Computed values

r2SCAN on r2SCAN+rVV10 geometries gives reacted F2 (split into 2 × F (on Si)) on Si$_{0.5}$Ge$_{0.5}$(100)-p(2×2) (clean, asymmetric-dimer model) (coverage 0.82 per nm²) (remark: one random arrangement of the alloy; other products may be lower) a change in the vacuum energy level from the adsorbate-free to the adsorbate-covered surface of 0.36 eV.
r2SCAN on r2SCAN+rVV10 geometries predicts that intact adsorbed WF6 on β-Si$_{3}$N$_{4}$(10$\bar{1}$0) (4.5 NH$_{2}$/nm², 4.5 NH/nm²) (coverage 0.76 per nm²) (remark: a bond of the surface opens) has a change in the vacuum energy level from the adsorbate-free to the adsorbate-covered surface of 1.29 eV.
r2SCAN on r2SCAN+rVV10 geometries gives reacted HfCl4 (split into Cl3Hf (on In and O) and Cl (on In)) on bare bixbyite In2O3(111) (coverage 0.56 per nm²) (remark: other products may be lower) a change in the vacuum energy level from the adsorbate-free to the adsorbate-covered surface of 0.79 eV.
r2SCAN on r2SCAN+rVV10 geometries predicts that the adsorbed product of the step O-H* + O-Ti(NEt2)3* → (O)2Ti(NEt2)2* + HNEt2 (earlier: Ti(NEt2)4 binds at O-H and loses NEt2 as HNEt2) on hydroxylated anatase TiO$_{2}$ (001) facet with 4.7 singly coordinated OH groups per nm² (coverage 0.78 per nm²) (remark: the real surface's full reconstruction is left out; the product may have lower forms) has a change in the vacuum energy level from the adsorbate-free to the adsorbate-covered surface of -0.95 eV.
r2SCAN on r2SCAN+rVV10 geometries gives reacted dicobalt hexacarbonyl tert-butylacetylene (rearranged) on surface-hydroxylated m-ZrO$_{2}$($\bar{1}$11) (4.5 OH_br/nm²) (coverage 0.75 per nm²) (remark: other products may be lower) a change in the vacuum energy level from the adsorbate-free to the adsorbate-covered surface of -0.28 eV.
r2SCAN on r2SCAN+rVV10 geometries gives intact adsorbed Pt(MeCp)Me3 on clean GaN(10$\bar{1}$0) surface (coverage 1.01 per nm²) (remark: partly dissociated, with a bond stretched by over 18%; at best metastable, as a reacted form is lower) a change in the vacuum energy level from the adsorbate-free to the adsorbate-covered surface of -0.67 eV.
r2SCAN on r2SCAN+rVV10 geometries predicts that reacted hexafluorobutadiene (split into C4F5 (on Hf and O) and F (on Hf)) on monoclinic HfO$_{2}$ with a fluorinated (001) face carrying bridging fluorine at an areal density of 7.6 nm⁻² (coverage 0.95 per nm²) (remark: one of several forms of this termination; the surface is metastable, as it has a lower form; other products may be lower) has a change in the vacuum energy level from the adsorbate-free to the adsorbate-covered surface of -0.18 eV.
r2SCAN on r2SCAN+rVV10 geometries gives the adsorbed product of the step O-H* + Sn(OMe)4 → O-Sn(OMe)3* + MeOH on hydroxylated wurtzite ZnO(0001), with 5.6 bridging OH per nm² (coverage 0.92 per nm²) (remark: the slab has an unscreened polarization field; the product may have lower forms) a change in the vacuum energy level from the adsorbate-free to the adsorbate-covered surface of 1.05 eV.